First-principles data

1. BaAgTeF in P4/nmm: r2SCAN+rVV10 modulus of rigidity 19 GPa, Young's modulus E 49 GPa
2. W2As3TeSe3 in P312: r2SCAN+rVV10 modulus of rigidity 17 GPa, Young's modulus E 44 GPa